We ran rev-vdW-DF2 on the band of the N-H stretch of hydrogen-bonded NH2 bonded to Si (the lower in wavenumber of 2 such; one mode per cell) at the reacting site after the step N-HfCl(NH2)2* + NH3 → N-Hf(NH2)3* + HCl (earlier: HfCl4 binds at N-H and loses Cl as HCl, then NH3 replaces the grafted group's Cl with NH2, releasing HCl (twice)) on β-Si3N4(0001) with 6.0 NH2 and 6.0 NH per nm² (1.5 nm² cell) (remark: not checked against measurements; the product may have lower forms) and found that its per-cell infrared absorption intensity for light polarized normal to the surface is 100 km/mol.
We ran r²SCAN+rVV10 on the band of the bend of CH bonded to two C (mixed with the skeletal bend at C bonded to two C and Si; the 7th highest in wavenumber of 8 such; one mode per cell) at the reacting site after the step O-H* + SiPh(OMe)3 → O-SiPh(OMe)2* + MeOH on alpha-cristobalite SiO2 (101) surface carrying 4.9 × 10¹⁴ single silanols/cm² (1.6 nm² per periodic cell) (remark: not checked against measurements; the product may have lower forms) and found that its per-cell infrared absorption intensity for light polarized normal to the surface is 0.8 km/mol.
When the band of the O-H stretch of hydrogen-bonded OH bonded to two Al and Ru (one mode per cell) at the reacting site after the step Ru(chd)(CO)3 → Ru(chd)(CO)2* + CO (chd = 1,3-cyclohexadiene) on hydroxylated α-Al2O3(0001) with a bridging OH density of 15.3 nm⁻² (1.4 nm² per periodic cell) is calculated with rev-vdW-DF2 (remark: not checked against measurements; the product may have lower forms), the per-cell infrared absorption intensity for light polarized normal to the surface is 18 km/mol.
When the band of the bend of OH bonded to Ga and Si (the higher in wavenumber of 2 such; one mode per cell) at the reacting site after the step O-SiH2(NHtBu)* + H2O → O-SiH2(OH)* + tBuNH2 (earlier: SiH2(NHtBu)2 binds at O-H and loses NHtBu as tBuNH2) on amorphous InGaZnO4 surface with 6.9 OH groups per nm² (1.2 nm² per periodic cell) is calculated with rev-vdW-DF2 (remark: not checked against measurements; one small patch, and a learned potential made the glass; the product may have lower forms), the per-cell infrared absorption intensity for light polarized normal to the surface is 24 km/mol.
When the band of the rock of CH3 bonded to three Mo (mixed with the torsion of CH3 bonded to three Mo; the lower in wavenumber of 2 such; one mode per cell) at the reacting site before the step Me* + H* → CH4 (earlier: CH4 dissociates at a bond to H) on pristine Mo(110) slab (1.1 nm² per periodic cell) is calculated with r²SCAN+rVV10 (remark: not checked against measurements), the per-cell infrared absorption intensity for light polarized normal to the surface is 0.0 km/mol.
We ran GGA-PBEsol on the band of the Si-H stretch of SiH bonded to three Si (the 3rd highest in wavenumber of 3 such; one mode per cell) at the reacting site after the step Si-H* + Ir(acac)3 → Si-Ir(acac)2* + Hacac on Si(100)-(2×1) with the dangling bond of each dimer atom saturated by H (1.2 nm² per periodic cell) (remark: not checked against measurements; the product may have lower forms) and found that its per-cell infrared absorption intensity for light polarized normal to the surface is 9.3 km/mol.
When the band of the in-plane vibration of H bonded to three Ru (the higher in wavenumber of 2 such; one mode per cell) at the reacting site after the step aniline → NHPh* + H* (aniline dissociates at a bond to H) on pristine Ru(0001) slab (1.0 nm² per periodic cell) is calculated with rev-vdW-DF2 (remark: not checked against measurements; the product may have lower forms), the per-cell infrared absorption intensity for light polarized normal to the surface is 1.0 km/mol.
When the band of the Hf-O stretch of OH bonded to Al and Hf (one mode per cell) at the reacting site after the step O-H* + AlEt3 → O-AlEt2* + C2H6 on hydroxylated monoclinic HfO2(-111), with 2.3 terminal OH and 2.3 bridging OH per nm² (1.3 nm² cell) is calculated with r²SCAN+rVV10 (remark: not checked against measurements; the product may have lower forms), the per-cell infrared absorption intensity for light polarized normal to the surface is 3.4 km/mol.
We ran rev-vdW-DF2 on the band of the C-H stretch of CH bonded to two C, Ir and Ru (one mode per cell) at the reacting site after the step Ru(EtCp)2 → C14H17Ru* + H* (Ru(EtCp)2 dissociates at a C-H bond of an ethyl's CH3) on pristine Ir(111) slab (1.0 nm² per periodic cell) (remark: not checked against measurements; the product may have lower forms) and found that its per-cell infrared absorption intensity for light polarized normal to the surface is 2.2 km/mol.
When the band of the C-H stretch of CH3 bonded to N (the lower in wavenumber of 2 such; one mode per cell) at the reacting site after the step SiMe3(NMe2) → SiMe3* + NMe2* on bare Al(111) (1.1 nm² cell) is calculated with rev-vdW-DF2 (remark: not checked against measurements; the product may have lower forms), the per-cell infrared absorption intensity for light polarized normal to the surface is 25 km/mol.
We ran rev-vdW-DF2 on the band of the rock of CH3 bonded to In (the 3rd highest in wavenumber of 3 such; 2 modes per cell) at the reacting site after the step InMe3 → InMe2* + Me* on pristine Rh(111) slab (1.0 nm² per periodic cell) (remark: not checked against measurements; the product may have lower forms) and found that its per-cell infrared absorption intensity for light polarized normal to the surface is 0.5 km/mol.
When the band of the scissor of AsH2 bonded to Si (one mode per cell) at the reacting site after the step AsH3(g) → AsH2* + H* (at the two atoms of one dimer (bare Si and bare Si)) on clean Si0.75Ge0.25(001)-2×1 (2.4 nm² per periodic cell) is calculated with GGA-PBEsol (remark: not checked against measurements; the product may have lower forms; rough, from few k-points), the in-plane infrared intensity I_x + I_y per cell is 26 km/mol.